Simulation summary

formula	space group	method	mean distance from the Sn site to its 6 nearest neighbours [Å]
Mo₃Se₂SnTe₆	Cm	rev-vdW-DF2	2.941